Computed values

The (100) surface of orthorhombic NiGe (Pnma) (7.9 Å film) was studied in LDA, where its mean distance to the nearest neighbour equals 2.322 Å, its distance between the film's outermost nuclei equals 7.063 Å and its shortest distance between two atoms equals 2.287 Å.
The (11-20) surface of C7Si (P3m1) (4.0 Å film) was studied in PBEsol, where its mean distance to the nearest neighbour equals 1.486 Å, its distance between the film's outermost nuclei equals 3.058 Å and its shortest distance between two atoms equals 1.382 Å.
Within PBE, the (11-20) surface of AlVC2 (P3m1) (8.5 Å film) is found to have a mean distance to the nearest neighbour of 1.894 Å, a distance between the film's outermost nuclei of 7.032 Å and a shortest distance between two atoms of 1.783 Å.
The (10-10) surface of hexagonal InGaO3 (P63/mmc) (5.8 Å film) was studied in PBEsol, where its mean distance to the nearest neighbour equals 1.957 Å, its distance between the film's outermost nuclei equals 4.778 Å and its shortest distance between two atoms equals 1.819 Å.
Within PBEsol, a MnP-type PtGe(010) slab (Pnma) (9.2 Å film) is found to have a mean distance to the nearest neighbour of 2.464 Å, a distance between the film's outermost nuclei of 7.536 Å and a shortest distance between two atoms of 2.417 Å.
Within PBEsol, a Fe(111) slab (Fm3̄m) (17.7 Å film) (remark: doubtful) is found to have a mean distance to the nearest neighbour of 2.374 Å, a distance between the film's outermost nuclei of 15.60 Å and a shortest distance between two atoms of 2.338 Å.
Within PBE, an Al₂In₂Sr(100) slab (Imm2) (9.4 Å film) is found to have a mean distance to the nearest neighbour of 2.912 Å, a distance between the film's outermost nuclei of 7.654 Å and a shortest distance between two atoms of 2.715 Å.
Within PBE, a hexagonal close-packed Lu(0001) slab (21.9 Å film) is found to have a mean distance to the nearest neighbour of 3.388 Å, a distance between the film's outermost nuclei of 19.12 Å and a shortest distance between two atoms of 3.374 Å.
Within r2SCAN+D3(BJ), a two-dimensional (2D) nanosheet of ordered In₀.₅Ga₀.₅Te (P6₃mc) (3 layers) is found to have a mean distance to the nearest neighbour of 2.683 Å, a height between the outermost atoms of 22.79 Å and a mean spacing of the layers of 8.762 Å.
an ordered PdGe₀.₅Si₀.₅(100) slab (Pmn2₁) (7.0 Å film) was studied in PBE, where its mean distance to the nearest neighbour equals 2.432 Å, its distance between the film's outermost nuclei equals 5.175 Å and its shortest distance between two atoms equals 2.367 Å.
a hcp Cu(0001) slab (P6₃/mmc) (10.3 Å film) was studied in PBEsol, where its mean distance to the nearest neighbour equals 2.517 Å, its distance between the film's outermost nuclei equals 8.221 Å and its shortest distance between two atoms equals 2.516 Å.
a NaCl-type MgSe(110) slab (3.9 Å film) was studied in PBE, where its mean distance to the nearest neighbour equals 2.518 Å, its distance between the film's outermost nuclei equals 2.359 Å and its shortest distance between two atoms equals 2.518 Å.
Within PBE, the (110) surface of VNiSi (F-43m) (5.8 Å film) is found to have a mean distance to the nearest neighbour of 2.317 Å, a distance between the film's outermost nuclei of 3.963 Å and a shortest distance between two atoms of 2.287 Å.
an Al₅Ni(100) slab (C2/m) (6.7 Å film) was studied in PBE, where its mean distance to the nearest neighbour equals 2.674 Å, its distance between the film's outermost nuclei equals 4.654 Å and its shortest distance between two atoms equals 2.629 Å.
Within PBE, a ZnSiN₂(112̄0) slab (P3m1) (4.6 Å film) is found to have a mean distance to the nearest neighbour of 1.761 Å, a distance between the film's outermost nuclei of 3.461 Å and a shortest distance between two atoms of 1.642 Å.
A (112̄0)-oriented film of CaSi₂ (about 8 Å thick, with Mg for the outermost Ca) was studied in PBEsol, where its mean distance to the nearest neighbour equals 2.619 Å, its height between the outermost atoms equals 6.382 Å and its distance from a replaced site to the nearest atom of the rest of the film equals 3.203 Å.